Relaxed structures from a DFT study of an O vacancy holding one H in amorphous In-Sn oxide (In:Sn = 1:1)

They can include metastable forms and reference structures, such as a clean host or a free molecule. Learned potentials proposed many of the starting structures, and made any amorphous part.

A periodic cell (In28O98Sn28), relaxed in r2SCAN:
154
Lattice="12.6135 0 0 0 12.6135 0 0 0 12.6135" pbc="T T T"
Sn 6.848 7.901 0.102
In 5.404 11.771 0.145
Sn 8.169 1.475 0.164
O 3.643 10.28 0.156
O 9.828 9.576 0.427
O 6.821 2.909 0.524
O 3.966 3.694 0.548
O 4.711 1.075 0.563
In 12.481 0.883 0.77
In 10.089 7.348 0.787
O 1.618 1.995 1.005
In 7.31 4.883 1.035
In 11.748 10.422 1.002
In 1.004 3.975 1.211
O 0.95 11.654 1.211
O 9.577 2.838 1.32
O 10.688 5.335 1.299
O 5.514 8.725 1.329
O 8.017 7.016 1.546
Sn 8.449 10.795 1.52
O 8.681 0.191 1.567
Sn 3.505 8.498 1.559
Sn 5.31 2.454 1.816
O 1.517 8.105 1.776
O 3.809 6.476 1.858
O 6.394 11.524 2.108
O 11.407 8.593 2.266
O 10.285 11.041 2.562
O 5.627 4.283 2.69
O 12.163 3.566 2.764
O 11.968 0.704 2.867
Sn 10.191 4.047 2.881
O 8.238 4.762 3.003
O 8.105 9.539 3.047
O 6.93 1.933 3.109
O 2.021 4.367 3.063
O 3.79 9.678 3.132
O 4.553 1.021 3.181
In 5.961 9.643 3.238
In 9.961 0.402 3.318
In 3.874 5.168 3.458
Sn 0.361 8.252 3.472
In 7.746 6.76 3.723
Sn 6.417 0.137 3.925
O 0.915 10.246 3.851
O 9.689 2.363 3.977
O 5.947 7.684 3.967
In 10.056 9.548 4.043
In 0.772 12.359 4.008
O 1.826 1.648 4.162
O 12.472 6.434 4.224
O 9.583 7.489 4.165
Sn 0.799 3.328 4.305
In 6.941 3.602 4.374
O 8.316 12.399 4.542
O 2.039 7.972 4.571
O 10.322 4.735 4.847
Sn 2.719 9.864 4.845
O 5.85 11.027 4.789
Sn 3.713 1.444 4.919
O 4.324 3.443 4.931
O 2.888 11.947 4.927
O 10.693 11.165 5.321
O 6.744 5.535 5.376
O 3.708 5.995 5.385
O 11.666 8.629 5.4
Sn 10.766 6.616 5.527
O 5.637 1.052 5.667
O 12.067 2.726 5.725
In 1.449 6.451 5.812
Sn 9.99 2.88 5.878
In 5.313 7.433 5.917
O 1.47 4.342 5.955
O 4.13 9.152 6.096
O 0.302 12.376 6.121
O 8.072 3.356 6.158
In 8.963 11.779 6.482
Sn 4.25 4.497 6.674
O 1.547 10.055 6.681
O 9.913 1.048 6.809
O 3.013 1.599 6.762
O 9.027 6.607 6.788
Sn 11.783 10.175 6.846
In 5.67 10.493 6.809
O 12.133 6.06 6.894
O 6.787 8.695 6.895
In 2.218 12.113 6.949
O 9.639 9.727 7.11
Sn 12.512 4.133 7.342
Sn 7.473 5.083 7.278
O 5.856 3.584 7.416
O 5.314 6.058 7.547
In 11.88 0.878 7.563
O 7.103 11.856 7.586
In 6.182 1.529 7.661
O 10.61 3.543 7.705
O 2.274 6.853 7.706
O 4.064 11.349 7.818
Sn 8.49 8.317 7.984
O 0.62 2.416 8.205
O 3.054 4.158 8.233
O 12.558 8.899 8.303
In 2.12 8.894 8.364
O 11.517 11.582 8.368
Sn 2.664 2.188 8.67
O 2.025 0.249 8.881
O 7.442 6.742 8.914
O 7.69 1.348 9.044
O 8.229 4.316 8.952
O 4.54 1.346 9.159
O 0.468 4.795 9.225
O 10.08 7.462 9.24
O 4.005 8.393 9.174
In 9.365 2.585 9.321
Sn 2.167 5.765 9.379
O 7.921 9.668 9.45
In 5.427 6.864 9.474
O 11.179 1.351 9.644
Sn 3.756 12.1 9.643
In 7.36 11.989 9.792
Sn 11.814 8.125 9.994
In 9.05 5.866 10.163
O 1.186 7.42 10.199
O 2.553 10.333 10.174
In 12.544 2.964 10.316
O 10.695 4.271 10.405
O 2.097 2.779 10.531
O 3.86 5.683 10.473
O 10.976 9.856 10.544
O 5.296 11.073 10.546
Sn 11.231 12.004 10.48
O 9.226 11.705 10.651
O 5.838 8.234 11.027
Sn 4.146 9.271 10.982
Sn 9.019 9.678 11.116
O 0.482 12.444 11.072
O 9.312 2.244 11.418
O 3.163 12.576 11.516
O 8.615 7.692 11.618
O 6.997 0.174 11.803
O 11.578 7.212 11.838
Sn 1.734 11.17 12.008
O 8.658 5.048 12.053
O 0.545 9.542 12.146
In 3.094 1.96 12.185
O 3.271 7.76 12.216
Sn 10.27 3.877 12.341
O 12.133 3.009 12.415
In 1.012 7.466 12.413
O 1.76 5.448 12.543
O 7.386 10.04 12.521
Sn 3.86 5.653 12.581
O 5.894 6.014 12.554
O 11.005 12.222 12.586

A periodic cell (HIn28O97Sn28, charge +1), relaxed in r2SCAN:
154
Lattice="12.6135 0 0 0 12.6135 0 0 0 12.6135" pbc="T T T"
Sn 6.812 7.914 0.125
In 5.339 11.698 0.109
O 3.56 10.233 0.168
O 6.868 2.923 0.503
O 9.775 9.573 0.468
O 4.805 1.058 0.585
O 4.01 3.678 0.567
In 12.547 0.876 0.776
In 10.03 7.325 0.762
O 1.686 1.952 1.039
In 11.681 10.448 0.961
In 7.343 4.902 1.063
O 0.895 11.578 1.155
O 8.494 0.228 1.278
In 1.091 3.934 1.277
O 10.772 5.394 1.348
O 5.482 8.758 1.34
O 9.777 2.825 1.463
O 8.003 7.069 1.563
Sn 3.473 8.516 1.576
Sn 8.384 10.82 1.554
Sn 5.358 2.479 1.82
O 1.479 8.152 1.785
O 3.786 6.487 1.883
O 6.36 11.524 2.115
O 11.395 8.756 2.356
O 10.176 11.223 2.534
O 5.706 4.305 2.698
O 11.862 0.823 2.839
In 9.752 0.768 2.888
O 12.269 3.634 2.851
Sn 10.3 4.154 2.939
O 8.317 4.846 3.002
O 6.957 1.952 3.113
O 2.205 4.168 3.115
O 8.089 9.554 3.09
O 4.55 1.058 3.218
O 3.767 9.695 3.162
In 5.933 9.656 3.258
In 3.955 5.213 3.489
Sn 0.357 8.308 3.504
In 7.788 6.836 3.744
Sn 6.413 0.166 3.935
O 0.938 10.315 3.918
O 9.612 2.495 4.022
O 5.943 7.686 3.961
In 10.075 9.623 3.997
O 12.486 6.479 4.208
O 9.622 7.556 4.199
In 0.129 12.231 4.203
O 1.851 1.446 4.307
Sn 0.895 3.193 4.344
In 7.111 3.644 4.362
O 8.362 12.46 4.404
O 2.043 7.989 4.578
O 5.811 11.072 4.789
Sn 3.786 1.67 4.93
O 10.364 4.785 4.91
Sn 2.722 9.843 4.9
O 4.433 3.561 4.982
H 3.099 11.676 5.122
O 10.922 11.197 5.259
O 6.826 5.576 5.401
O 3.736 6.043 5.414
O 11.709 8.64 5.47
Sn 10.813 6.669 5.559
O 5.665 1.112 5.673
O 12.103 2.704 5.746
In 1.475 6.426 5.79
Sn 10.041 2.905 5.912
In 5.365 7.463 5.93
O 1.527 4.309 5.952
O 4.164 9.158 6.13
O 8.119 3.386 6.225
O 0.415 12.433 6.239
In 9.042 11.859 6.326
Sn 4.3 4.58 6.741
O 1.563 10.077 6.721
O 9.992 1.055 6.784
O 3.109 1.583 6.781
O 9.1 6.662 6.831
In 5.725 10.508 6.801
O 12.196 6.05 6.889
O 6.855 8.732 6.874
Sn 11.789 10.152 6.927
In 2.337 12.133 6.93
O 9.65 9.808 7.02
Sn 7.534 5.134 7.31
Sn 12.58 4.133 7.355
O 5.897 3.651 7.489
O 7.18 11.907 7.472
In 11.92 0.897 7.647
O 5.363 6.121 7.571
In 6.228 1.6 7.672
O 10.676 3.55 7.737
O 2.268 6.842 7.703
O 4.141 11.373 7.819
Sn 8.548 8.366 7.983
O 0.679 2.418 8.235
O 3.082 4.164 8.255
In 2.123 8.879 8.374
O 12.573 8.942 8.393
O 11.465 11.602 8.393
Sn 2.718 2.189 8.706
O 2.086 0.241 8.872
O 7.49 6.798 8.927
O 7.777 1.386 9.014
O 8.29 4.389 8.999
O 4.588 1.339 9.183
O 0.509 4.789 9.244
O 3.973 8.312 9.2
In 9.425 2.662 9.338
O 10.116 7.565 9.295
Sn 2.19 5.792 9.4
O 7.961 9.758 9.421
In 5.47 6.849 9.519
In 7.438 11.964 9.614
O 11.197 1.393 9.687
Sn 3.793 12.082 9.665
Sn 11.848 8.244 10.121
O 2.524 10.312 10.147
In 9.126 5.926 10.207
O 1.188 7.4 10.245
In 12.6 3 10.363
O 10.735 4.279 10.484
O 3.884 5.663 10.501
O 5.223 10.936 10.547
Sn 11.193 12.058 10.518
O 2.15 2.754 10.569
O 10.898 9.945 10.582
O 9.164 11.809 10.77
O 5.822 8.231 11.049
Sn 4.089 9.217 10.984
O 0.48 12.434 11.037
Sn 8.959 9.735 11.16
O 9.293 2.305 11.439
O 6.715 0.177 11.479
O 8.568 7.74 11.617
O 3.186 12.529 11.552
O 11.55 7.217 11.878
O 0.471 9.479 12.034
Sn 1.689 11.122 11.958
O 8.764 5.125 12.145
In 3.153 1.92 12.211
O 3.256 7.723 12.246
Sn 7.923 1.389 12.411
Sn 10.315 3.851 12.429
O 12.194 2.999 12.455
In 1.002 7.414 12.451
O 7.334 10.091 12.535
O 1.779 5.418 12.6
Sn 3.874 5.642 12.606
O 5.906 6.012 12.588
O 11.011 12.285 12.602

A periodic cell (HIn28O97Sn28, charge +1), relaxed in HSE06:
154
Lattice="12.6135 0 0 0 12.6135 0 0 0 12.6135" pbc="T T T"
O 1.783 5.43 0.015
Sn 6.796 7.922 0.119
In 5.334 11.717 0.1
O 3.554 10.231 0.176
O 6.872 2.921 0.518
O 9.787 9.548 0.476
O 4.805 1.07 0.581
O 4.019 3.678 0.551
In 9.97 7.259 0.671
In 12.551 0.864 0.819
O 1.667 1.97 1.016
In 7.336 4.903 1.039
In 11.685 10.439 0.956
O 0.894 11.582 1.142
O 8.51 0.226 1.267
In 1.073 3.941 1.272
O 10.761 5.383 1.332
O 5.484 8.762 1.343
O 9.777 2.832 1.442
O 7.987 7.067 1.544
Sn 8.383 10.818 1.55
Sn 3.481 8.512 1.582
Sn 5.358 2.478 1.824
O 1.498 8.129 1.806
O 3.813 6.489 1.885
O 6.364 11.536 2.104
O 11.438 8.829 2.416
O 10.155 11.229 2.529
O 5.685 4.288 2.707
O 12.269 3.63 2.846
In 9.744 0.754 2.896
O 11.854 0.779 2.861
Sn 10.301 4.148 2.918
O 8.312 4.849 2.969
O 6.954 1.958 3.121
O 2.177 4.223 3.101
O 8.088 9.57 3.081
O 4.568 1.077 3.235
O 3.769 9.662 3.181
In 5.934 9.672 3.254
In 3.942 5.213 3.491
Sn 0.383 8.318 3.515
In 7.797 6.837 3.724
Sn 6.412 0.179 3.943
O 0.955 10.314 3.945
O 9.637 2.495 4.001
O 5.991 7.722 3.984
In 10.08 9.615 3.968
O 12.482 6.51 4.223
O 9.608 7.569 4.219
In 0.08 12.185 4.24
O 1.893 1.518 4.298
Sn 0.91 3.228 4.339
In 7.129 3.66 4.339
O 8.356 12.474 4.408
O 2.031 8 4.625
O 5.83 11.084 4.785
Sn 3.796 1.688 4.943
O 10.346 4.798 4.875
Sn 2.73 9.845 4.922
O 4.403 3.575 4.998
H 3.112 11.67 5.127
O 10.915 11.155 5.285
O 6.837 5.576 5.386
O 3.751 6.051 5.41
O 11.688 8.617 5.528
Sn 10.803 6.667 5.554
O 5.669 1.12 5.683
O 12.105 2.761 5.719
In 1.453 6.434 5.811
Sn 10.054 2.909 5.889
In 5.372 7.474 5.925
O 1.525 4.332 5.954
O 4.187 9.17 6.119
O 8.143 3.408 6.186
O 0.453 12.513 6.218
In 9.037 11.867 6.317
O 10.025 1.046 6.729
Sn 4.307 4.599 6.739
O 1.579 10.089 6.746
O 3.137 1.564 6.792
O 9.086 6.663 6.842
In 5.728 10.52 6.798
O 12.17 6.018 6.877
O 6.832 8.735 6.916
In 2.341 12.127 6.939
Sn 11.711 10.089 6.97
O 9.618 9.806 7.064
Sn 12.58 4.116 7.344
Sn 7.545 5.133 7.28
O 5.913 3.668 7.461
O 7.206 11.88 7.475
In 11.919 0.879 7.645
O 5.364 6.133 7.562
In 6.2 1.62 7.685
O 10.683 3.513 7.723
O 2.242 6.854 7.718
O 4.159 11.38 7.837
Sn 8.518 8.358 8.004
O 0.675 2.405 8.221
O 3.099 4.161 8.248
In 2.109 8.89 8.388
O 12.565 8.93 8.418
O 11.465 11.584 8.376
Sn 2.716 2.187 8.695
O 2.105 0.244 8.869
O 7.474 6.789 8.939
O 7.79 1.384 8.967
O 8.304 4.385 8.959
O 4.584 1.341 9.184
O 0.528 4.761 9.228
O 3.943 8.31 9.225
In 9.43 2.66 9.328
O 10.106 7.544 9.307
Sn 2.182 5.793 9.396
O 7.971 9.754 9.448
In 5.45 6.867 9.505
In 7.49 11.977 9.6
O 11.197 1.372 9.683
Sn 3.79 12.084 9.675
Sn 11.834 8.212 10.127
In 9.109 5.902 10.176
O 2.525 10.309 10.161
O 1.159 7.372 10.26
In 12.599 2.983 10.351
O 10.726 4.26 10.471
O 3.862 5.677 10.502
Sn 11.211 12.035 10.514
O 2.143 2.729 10.556
O 10.906 9.92 10.59
O 5.195 10.941 10.588
O 9.196 11.79 10.757
Sn 4.077 9.222 11
O 0.487 12.369 10.988
O 5.797 8.223 11.055
Sn 8.971 9.731 11.174
O 9.252 2.324 11.426
O 6.75 0.169 11.474
O 8.545 7.745 11.609
O 3.173 12.536 11.555
O 11.557 7.219 11.888
Sn 1.69 11.115 11.962
O 8.786 5.149 12.139
O 0.485 9.474 12.073
In 3.146 1.924 12.21
O 3.256 7.725 12.259
Sn 7.921 1.392 12.425
O 12.186 3.002 12.434
Sn 10.314 3.84 12.411
In 1.008 7.421 12.463
O 7.358 10.082 12.539
Sn 3.869 5.644 12.612
O 5.9 6.015 12.592
O 11.049 12.282 12.593

A periodic cell (In28O98Sn28), relaxed in HSE06:
154
Lattice="12.6135 0 0 0 12.6135 0 0 0 12.6135" pbc="T T T"
Sn 8.149 1.473 0.128
Sn 6.844 7.904 0.105
In 5.398 11.783 0.142
O 3.653 10.276 0.151
O 9.835 9.584 0.441
O 6.828 2.902 0.545
O 3.982 3.692 0.524
O 4.705 1.079 0.573
In 12.5 0.876 0.799
In 10.079 7.353 0.773
O 1.61 2.008 0.973
In 7.319 4.882 1.007
In 11.748 10.435 0.993
In 0.997 3.975 1.203
O 0.95 11.649 1.169
O 9.586 2.846 1.305
O 10.666 5.341 1.284
O 5.521 8.716 1.342
O 8.682 0.19 1.512
O 8.019 7.023 1.538
Sn 8.444 10.798 1.527
Sn 3.517 8.487 1.567
Sn 5.312 2.449 1.824
O 1.533 8.099 1.787
O 3.818 6.468 1.868
O 6.395 11.536 2.105
O 11.42 8.633 2.298
O 10.271 11.065 2.561
O 5.606 4.255 2.71
O 12.171 3.587 2.76
O 11.971 0.678 2.875
Sn 10.198 4.059 2.859
O 2.023 4.357 3.049
O 8.237 4.771 2.967
O 8.11 9.559 3.048
O 6.925 1.932 3.118
O 3.792 9.649 3.147
O 4.563 1.036 3.202
In 5.963 9.654 3.24
In 9.939 0.44 3.255
In 3.863 5.152 3.467
Sn 0.383 8.269 3.47
In 7.756 6.765 3.705
Sn 6.414 0.148 3.936
O 0.924 10.253 3.867
O 9.707 2.382 3.954
O 5.995 7.715 3.995
In 10.074 9.551 4.021
In 0.751 12.365 4.071
O 1.824 1.65 4.167
O 12.467 6.474 4.227
O 9.568 7.508 4.187
Sn 0.812 3.333 4.294
In 6.984 3.616 4.344
O 8.325 12.429 4.516
O 2.025 7.983 4.602
O 10.309 4.753 4.817
O 5.886 11.035 4.788
Sn 3.706 1.443 4.931
Sn 2.721 9.866 4.862
O 2.887 11.944 4.94
O 4.268 3.438 4.955
O 6.76 5.527 5.358
O 3.727 5.995 5.382
O 10.68 11.117 5.367
Sn 10.758 6.62 5.522
O 11.634 8.612 5.455
O 5.63 1.046 5.679
O 12.068 2.765 5.695
In 1.428 6.458 5.82
Sn 10.008 2.886 5.855
O 1.457 4.36 5.939
In 5.321 7.439 5.915
O 8.1 3.375 6.123
O 4.163 9.165 6.065
O 0.329 12.425 6.143
In 8.955 11.804 6.45
Sn 4.265 4.505 6.671
O 1.587 10.05 6.706
O 9.935 1.051 6.764
O 3.021 1.58 6.77
O 9.014 6.605 6.807
In 5.678 10.498 6.803
O 12.114 6.032 6.875
O 6.762 8.69 6.947
Sn 11.667 10.104 6.914
In 2.225 12.094 6.963
Sn 7.489 5.08 7.248
O 9.598 9.716 7.166
Sn 12.515 4.118 7.326
O 5.878 3.593 7.388
O 5.329 6.061 7.538
In 11.869 0.859 7.571
O 7.135 11.831 7.577
In 6.159 1.543 7.669
O 10.623 3.515 7.689
O 2.248 6.86 7.711
O 4.097 11.362 7.831
Sn 8.46 8.306 8.017
O 0.612 2.402 8.191
O 3.067 4.153 8.22
O 12.546 8.902 8.341
In 2.106 8.895 8.38
O 11.474 11.569 8.365
Sn 2.658 2.184 8.659
O 2.052 0.247 8.878
O 8.249 4.32 8.915
O 7.432 6.737 8.943
O 7.7 1.337 9.007
O 4.537 1.352 9.156
O 0.491 4.769 9.201
O 3.977 8.375 9.201
In 9.365 2.586 9.308
O 10.078 7.451 9.265
Sn 2.164 5.766 9.368
In 5.414 6.87 9.466
O 7.924 9.666 9.484
O 11.173 1.342 9.644
Sn 3.766 12.104 9.648
In 7.384 11.983 9.773
Sn 11.802 8.118 10.027
In 9.046 5.849 10.146
O 1.158 7.389 10.208
O 2.567 10.327 10.178
In 12.541 2.958 10.304
O 10.694 4.262 10.399
O 2.09 2.752 10.518
O 3.841 5.692 10.475
Sn 11.224 11.993 10.479
O 10.963 9.846 10.56
O 5.288 11.071 10.555
O 9.228 11.7 10.671
O 5.822 8.219 11.04
Sn 4.149 9.273 10.991
O 0.48 12.368 11.003
Sn 9.016 9.679 11.14
O 9.285 2.261 11.403
O 3.155 12.575 11.513
O 8.612 7.704 11.638
O 6.977 0.183 11.773
O 11.587 7.226 11.866
O 8.663 5.044 12.032
Sn 1.73 11.157 11.983
In 3.098 1.96 12.176
O 3.277 7.759 12.233
O 0.552 9.53 12.156
Sn 10.269 3.871 12.328
O 12.13 3.021 12.398
In 1.027 7.468 12.42
O 7.398 10.037 12.537
O 1.768 5.456 12.574
Sn 3.86 5.652 12.59
O 5.891 6.017 12.576
O 11.043 12.242 12.578

A periodic cell (HIn28O97Sn28, net moment 1 μB), relaxed in r2SCAN:
154
Lattice="12.6135 0 0 0 12.6135 0 0 0 12.6135" pbc="T T T"
Sn 3.824 5.629 0.045
O 5.853 5.961 0.008
O 1.727 5.413 0.071
In 5.373 11.537 0.097
Sn 6.724 7.841 0.179
O 3.488 10.225 0.196
O 6.765 2.772 0.364
O 3.986 3.607 0.446
O 9.667 9.54 0.506
In 12.452 0.919 0.715
O 4.478 0.86 0.755
In 9.943 7.291 0.872
In 11.587 10.376 0.991
O 8.513 0.127 1.104
O 1.82 1.864 1.058
In 7.266 4.795 1.133
O 1.161 11.864 1.158
In 1.099 3.886 1.281
O 10.669 5.318 1.372
O 5.429 8.758 1.412
O 9.731 2.737 1.48
O 7.914 7.003 1.642
Sn 8.317 10.787 1.625
Sn 3.435 8.507 1.679
Sn 5.335 2.424 1.785
O 1.456 8.14 1.86
O 3.749 6.456 1.957
O 6.308 11.506 2.128
Sn 2.754 0.476 2.306
O 11.365 8.678 2.359
O 5.664 4.278 2.504
O 10.183 11.141 2.547
O 11.765 0.748 2.725
In 9.65 0.811 2.748
O 12.263 3.586 2.827
O 6.956 1.911 2.966
Sn 10.23 4.09 2.973
O 2.268 4.028 3.075
O 8.225 4.708 3.104
O 8.028 9.532 3.157
O 4.459 1.184 3.294
O 3.699 9.754 3.269
In 5.876 9.679 3.351
In 4.006 5.127 3.547
Sn 0.338 8.306 3.558
In 7.677 6.702 3.864
O 0.906 10.376 3.882
Sn 6.35 0.258 3.968
In 10.017 9.53 4.02
O 1.708 1.247 4.092
O 9.676 2.411 4.064
O 5.873 7.73 4.085
O 8.352 12.359 4.14
O 12.532 6.438 4.19
O 9.559 7.456 4.17
In 12.518 12.202 4.232
Sn 0.933 3.147 4.306
In 6.886 3.419 4.578
O 2.028 8.057 4.65
O 5.713 11.182 4.834
O 4.797 3.7 4.912
O 10.418 4.758 4.89
Sn 2.603 9.92 5.057
O 11.682 8.607 5.345
O 10.915 11.159 5.317
H 3.22 11.711 5.308
O 3.628 5.999 5.445
O 6.787 5.644 5.525
Sn 10.797 6.634 5.538
O 6.467 1.401 5.611
O 12.14 2.729 5.712
In 1.501 6.391 5.774
Sn 10.083 2.945 5.928
O 1.592 4.232 5.926
In 5.211 7.433 6.038
In 9.098 12.026 6.079
O 0.53 0.034 6.151
In 2.525 0.571 6.172
O 8.218 3.505 6.262
O 4.085 9.33 6.359
Sn 4.262 4.366 6.714
O 1.311 10.036 6.695
O 10.055 1.1 6.793
O 12.2 6.01 6.835
In 5.862 10.534 6.812
O 9.127 6.587 6.861
O 6.778 8.648 6.934
O 3.694 2.143 6.954
O 9.757 9.493 6.977
Sn 11.752 9.992 6.966
Sn 0.013 4.108 7.324
O 7.635 11.51 7.327
Sn 7.539 5.11 7.363
In 6.043 1.605 7.624
O 5.943 3.688 7.626
O 5.122 6.077 7.619
In 11.977 0.808 7.665
O 2.103 6.934 7.719
O 10.74 3.522 7.778
Sn 8.521 8.278 7.977
O 0.728 2.362 8.172
O 5.3 12.118 8.2
O 2.441 0.226 8.346
O 3.011 4.282 8.317
In 2.035 8.956 8.345
O 11.426 11.523 8.348
O 12.492 8.839 8.469
Sn 2.705 2.298 8.779
O 7.661 1.295 8.928
O 7.413 6.693 8.917
O 8.336 4.31 9.044
In 9.349 2.516 9.226
O 0.467 4.798 9.204
O 3.818 8.222 9.263
Sn 2.142 5.86 9.391
O 10.023 7.433 9.371
O 7.907 9.644 9.448
In 7.369 11.865 9.418
In 5.378 6.785 9.529
Sn 3.837 12.151 9.629
O 11.159 1.346 9.65
O 4.316 1.61 9.838
Sn 11.735 8.097 10.146
O 2.476 10.324 10.07
In 12.467 3.044 10.331
In 9.014 5.84 10.291
O 1.075 7.361 10.372
Sn 11.134 11.945 10.441
O 1.914 2.765 10.601
O 10.764 4.334 10.618
O 3.786 5.657 10.576
O 10.837 9.846 10.632
O 5.087 10.835 10.605
O 9.087 11.774 10.719
O 0.436 12.337 10.831
Sn 3.98 9.16 11.015
O 5.726 8.159 11.09
Sn 8.867 9.687 11.197
O 6.57 0.111 11.39
O 9.282 2.25 11.379
O 3.056 12.538 11.452
O 8.488 7.677 11.686
In 3.356 1.972 11.872
Sn 1.656 11.154 11.887
O 11.493 7.269 12.014
Sn 7.866 1.276 12.243
O 8.649 5 12.197
O 3.184 7.713 12.337
O 0.466 9.572 12.257
O 12.18 2.903 12.51
Sn 10.249 3.791 12.469
In 0.945 7.418 12.543
O 7.248 10.057 12.573
O 11.088 12.159 12.554

A periodic cell (HIn28O97Sn28, net moment 1 μB), relaxed in HSE06:
154
Lattice="12.6135 0 0 0 12.6135 0 0 0 12.6135" pbc="T T T"
Sn 3.812 5.639 0.047
O 5.839 5.969 0.009
O 1.722 5.428 0.104
In 5.368 11.559 0.088
Sn 6.694 7.847 0.174
O 3.501 10.232 0.202
O 6.77 2.787 0.374
O 3.993 3.62 0.416
O 9.645 9.492 0.51
O 4.489 0.884 0.73
In 12.459 0.916 0.754
In 9.856 7.194 0.755
In 11.539 10.342 0.965
O 8.511 0.129 1.093
O 1.821 1.902 1.074
In 7.243 4.807 1.129
O 1.23 11.927 1.139
In 1.085 3.901 1.292
O 10.663 5.292 1.36
O 5.427 8.751 1.421
O 9.737 2.726 1.474
O 7.889 7 1.626
Sn 8.296 10.785 1.613
Sn 3.436 8.509 1.686
Sn 5.326 2.435 1.773
O 1.471 8.124 1.89
O 3.763 6.461 1.954
O 6.304 11.51 2.11
Sn 2.742 0.507 2.311
O 11.41 8.763 2.427
O 5.641 4.278 2.495
O 10.14 11.151 2.511
O 11.768 0.706 2.745
In 9.655 0.799 2.739
O 12.261 3.588 2.829
O 6.935 1.927 2.967
Sn 10.222 4.082 2.962
O 2.25 4.056 3.082
O 8.218 4.714 3.083
O 8.023 9.556 3.153
O 4.464 1.197 3.262
O 3.704 9.719 3.291
In 5.875 9.684 3.351
In 3.991 5.13 3.547
Sn 0.358 8.326 3.589
In 7.69 6.698 3.866
O 0.941 10.39 3.924
Sn 6.345 0.273 3.956
O 9.702 2.408 4.045
In 10.025 9.528 3.981
O 1.718 1.285 4.108
O 5.918 7.749 4.106
O 8.343 12.397 4.13
O 12.535 6.463 4.207
O 9.548 7.476 4.206
Sn 0.933 3.166 4.307
In 12.519 12.182 4.261
In 6.867 3.42 4.575
O 2.018 8.066 4.697
O 5.739 11.197 4.823
O 4.802 3.732 4.923
O 10.404 4.769 4.866
Sn 2.614 9.917 5.087
O 10.892 11.126 5.313
H 3.226 11.722 5.318
O 3.625 6.005 5.44
O 11.689 8.598 5.374
O 6.804 5.652 5.533
Sn 10.805 6.636 5.534
O 6.447 1.405 5.603
O 12.139 2.762 5.695
In 1.497 6.392 5.796
Sn 10.092 2.949 5.907
O 1.58 4.242 5.928
In 5.223 7.441 6.034
In 9.099 12.055 6.041
O 0.535 0.052 6.152
In 2.525 0.583 6.17
O 8.227 3.502 6.228
O 4.129 9.348 6.331
O 10.091 1.095 6.74
Sn 4.269 4.389 6.721
O 1.315 10.021 6.726
O 12.188 5.981 6.828
In 5.891 10.545 6.8
O 9.135 6.568 6.878
O 3.69 2.15 6.952
O 6.775 8.649 6.966
O 9.78 9.435 7.036
Sn 11.737 9.959 6.982
Sn 0.009 4.088 7.318
Sn 7.571 5.101 7.342
O 7.679 11.486 7.303
In 6.059 1.625 7.611
O 5.956 3.708 7.609
O 5.077 6.102 7.613
In 11.973 0.79 7.67
O 2.072 6.937 7.747
O 10.742 3.491 7.764
Sn 8.512 8.255 7.989
O 0.733 2.341 8.151
O 5.354 12.123 8.221
O 2.492 0.222 8.339
O 3.018 4.279 8.318
O 11.427 11.509 8.339
In 2.004 8.956 8.389
O 12.479 8.837 8.503
Sn 2.708 2.297 8.767
O 7.694 1.292 8.876
O 7.393 6.665 8.906
O 8.35 4.293 9.019
In 9.364 2.512 9.233
O 0.473 4.76 9.194
O 3.804 8.251 9.271
Sn 2.122 5.845 9.393
O 10.011 7.395 9.402
In 7.424 11.874 9.384
In 5.351 6.811 9.509
O 7.917 9.634 9.454
Sn 3.873 12.179 9.635
O 11.159 1.33 9.652
O 4.313 1.628 9.837
O 2.463 10.308 10.106
Sn 11.716 8.065 10.154
In 12.465 3.018 10.332
In 8.988 5.805 10.273
O 1.035 7.321 10.392
Sn 11.15 11.91 10.434
O 1.904 2.74 10.583
O 10.762 4.297 10.622
O 3.756 5.686 10.576
O 5.064 10.847 10.624
O 10.839 9.815 10.659
O 9.117 11.744 10.696
O 0.441 12.277 10.779
Sn 3.967 9.173 11.026
O 5.697 8.156 11.091
Sn 8.861 9.679 11.199
O 6.605 0.104 11.38
O 9.242 2.261 11.378
O 3.047 12.553 11.432
O 8.443 7.675 11.668
In 3.343 1.982 11.869
Sn 1.661 11.163 11.889
O 11.494 7.282 12.036
O 8.678 5.033 12.213
Sn 7.849 1.288 12.263
O 3.175 7.727 12.348
O 0.485 9.59 12.318
O 12.172 2.877 12.51
Sn 10.249 3.767 12.467
O 11.138 12.146 12.546
In 0.946 7.437 12.564
O 7.251 10.056 12.567
